HSE06 on r2SCAN+rVV10 geometries run on single-layer α-In2Se3, relaxed from a polar start, fourfold metal below and sixfold above (remark: not checked against measurements; another form is lower than the polar one) finished: VB maximum at 0.30 of the Γ-to-M segment (upper vacuum level set to zero) = -6.961 eV, zone-center conduction-band minimum (CBM) measured from the upper-surface vacuum level = -5.401 eV
rev-vdW-DF2 with spin-orbit coupling run on stack of MoS2, MoS2 and WS2 (bottom to top) in AbA CaC BcB stacking, sites lettered from the bottom, anions in capitals, strained to a common lattice (remark: not checked against measurements) finished: valence band edge E_v at the zone centre relative to the vacuum above the top surface = -5.462 eV, layer 1 contribution to the VBM (layers counted from the bottom) = 23 %, layer 2 contribution to the VBM (layers counted from the bottom) = 56 %, layer 3 contribution to the VBM (layers counted from the bottom) = 22 %, CBM at 0.53 of Γ→K vs. vacuum (top surface) = -4.397 eV, wavefunction weight on layer 1 from the bottom at the conduction band edge E_c = 24 %
HSE06 on r2SCAN+rVV10 geometries run on an antiparallel bilayer of H-MoTe2 in AbA CbC stacking, sites lettered from the bottom, anions in capitals (remark: not checked against measurements) finished: K-point valence band edge referenced to the upper vacuum level = -5.206 eV, layer 1 contribution to the VBM (layers counted from the bottom) = 50 %, layer 2 contribution to the VBM (layers counted from the bottom) = 50 %, energy of the conduction band bottom at K with the top-side vacuum level set to zero = -3.702 eV, wavefunction weight on layer 1 from the bottom at the conduction band edge E_c = 50 %, wavefunction weight on layer 2 from the bottom at the conduction band edge E_c = 50 %
rev-vdW-DF2 run on 5-layer stack of BN in Ab Ca Bc Ca Ac stacking, sites lettered from the bottom, anions in capitals (remark: not checked against measurements) finished: VBM relative to the vacuum level above = -5.950 eV, conduction-band minimum (CBM) measured from the upper-surface vacuum level = -1.764 eV
DFT (LDA) run on an SnS-type monolayer of GeSe, at -2% strain along the zigzag axis with the other axis held, relaxed from a polar start (remark: not checked against measurements) finished: VBM relative to the vacuum level above = -4.172 eV, conduction-band minimum (CBM) measured from the upper-surface vacuum level = -3.660 eV
rev-vdW-DF2 with spin-orbit coupling run on antiparallel bilayer of boron phosphide on MoS2 in AbA Cb stacking, sites lettered from the bottom, anions in capitals, strained to a common lattice (remark: not checked against measurements) finished: K-point valence band edge referenced to the upper vacuum level = -5.314 eV, layer 1 contribution to the VBM (layers counted from the bottom) = 19 %, layer 2 contribution to the VBM (layers counted from the bottom) = 81 %, energy of the conduction band bottom at K with the top-side vacuum level set to zero = -4.410 eV, wavefunction weight on layer 1 from the bottom at the conduction band edge E_c = 11 %, wavefunction weight on layer 2 from the bottom at the conduction band edge E_c = 89 %
rev-vdW-DF2 run on WSSe on MoSe2 (bilayer, AbA BcB, Se-W-S bottom to top), sites lettered from the bottom, anions in capitals, strained to a common lattice (remark: not checked against measurements) finished: VBM relative to the vacuum level above = -5.900 eV, conduction-band minimum (CBM) measured from the upper-surface vacuum level = -4.775 eV
optB86b-vdW run on AbC BcA stacking configuration of parallel bilayer PtSe2, sites lettered from the bottom, anions in capitals (remark: not checked against measurements) finished: VBM relative to the vacuum level above = -5.388 eV, conduction-band minimum (CBM) measured from the upper-surface vacuum level = -4.698 eV
r2SCAN+rVV10 run on a 5-layer stack of WS2 in AbA CaC AcA BaB AbA stacking, sites lettered from the bottom, anions in capitals (remark: not checked against measurements) finished: valence band edge E_v at the zone centre relative to the vacuum above the top surface = -5.280 eV, layer 1 contribution to the VBM (layers counted from the bottom) = 10 %, layer 2 contribution to the VBM (layers counted from the bottom) = 34 %, layer 3 contribution to the VBM (layers counted from the bottom) = 36 %, layer 4 contribution to the VBM (layers counted from the bottom) = 17 %, layer 5 contribution to the VBM (layers counted from the bottom) = 3 %
r2SCAN+rVV10 run on a 3-layer stack of GaS in AbbA CaaC AccA stacking, sites lettered from the bottom, anions in capitals (remark: not checked against measurements) finished: VBM relative to the vacuum level above (at 0.10 of the way from Γ to K) = -6.045 eV, layer 1 contribution to the VBM (layers counted from the bottom) = 26 %, layer 2 contribution to the VBM (layers counted from the bottom) = 51 %, layer 3 contribution to the VBM (layers counted from the bottom) = 23 %, conduction band edge at M with respect to the vacuum level above the slab = -3.869 eV, wavefunction weight on layer 1 from the bottom at the conduction band edge E_c = 16 %
DFT (LDA) run on stack of α-In2Se3-type Ga2Se3 (fourfold side down), α-In2Se3-type Ga2Se3 (fourfold side up) and α-In2Se3-type Ga2Se3 (fourfold side down) (bottom to top) in AbBcA BcAaB AbBcA stacking, sites lettered from the bottom, anions in capitals (remark: not checked against measurements) finished: VBM relative to the vacuum level above = -6.132 eV, conduction-band minimum (CBM) measured from the upper-surface vacuum level = -5.425 eV
rev-vdW-DF2 with spin-orbit coupling run on a stack of α-In2Se3-type In2S3 (fourfold side down), α-In2Se3-type In2S3 (fourfold side up) and α-In2Se3-type In2S3 (fourfold side up) (bottom to top) in AbBcA BaCcB CbAaC stacking, sites lettered from the bottom, anions in capitals (remark: not checked against measurements; rough, as the gap is nearly or fully closed) finished: VBM relative to the vacuum level above (at 0.41 of the way from Γ to K) = -4.573 eV, layer 1 contribution to the VBM (layers counted from the bottom) = 47 %, layer 2 contribution to the VBM (layers counted from the bottom) = 53 %, layer 3 contribution to the VBM (layers counted from the bottom) = 0.00 %, zone-center conduction-band minimum (CBM) measured from the upper-surface vacuum level = -4.628 eV, wavefunction weight on layer 1 from the bottom at the conduction band edge E_c = 2 %
r2SCAN+rVV10 run on WSe2 (4 layers, stacked AbA BcB AbA BaB), sites lettered from the bottom, anions in capitals (remark: not checked against measurements) finished: valence band edge E_v at the zone centre relative to the vacuum above the top surface = -5.063 eV, layer 1 contribution to the VBM (layers counted from the bottom) = 12 %, layer 2 contribution to the VBM (layers counted from the bottom) = 46 %, layer 3 contribution to the VBM (layers counted from the bottom) = 35 %, layer 4 contribution to the VBM (layers counted from the bottom) = 7 %, CBM at 0.53 of Γ→K vs. vacuum (top surface) = -3.787 eV
DFT (LDA) run on 3R-stacked bilayer MoSe2 (AbA BcB), under a vertical pressure of 4 GPa, sites lettered from the bottom, anions in capitals (remark: not checked against measurements) finished: VBM relative to the vacuum level above = -5.024 eV, conduction-band minimum (CBM) measured from the upper-surface vacuum level = -4.256 eV
rev-vdW-DF2 run on 1L-WS2 on polar 1L-CuGaP2Se6, 2×2 on 1×1 cells, the polar layer strained to fit, the polar layer's dipole away from WS2, which lies on its side without the Cu (remark: not checked against measurements) finished: VBM relative to the vacuum level above = -5.892 eV, conduction-band minimum (CBM) measured from the upper-surface vacuum level = -5.014 eV
HSE06 on r2SCAN+rVV10 geometries run on a bilayer of MoSSe (S-Mo-Se from the bottom) on MoSSe (Se-Mo-S from the bottom) in AbA BaB stacking, sites lettered from the bottom, anions in capitals (remark: not checked against measurements) finished: valence band edge E_v at the zone centre relative to the vacuum above the top surface = -5.129 eV, layer 1 contribution to the VBM (layers counted from the bottom) = 50 %, layer 2 contribution to the VBM (layers counted from the bottom) = 50 %, energy of the conduction band bottom at K with the top-side vacuum level set to zero = -3.633 eV, wavefunction weight on layer 1 from the bottom at the conduction band edge E_c = 50 %, wavefunction weight on layer 2 from the bottom at the conduction band edge E_c = 50 %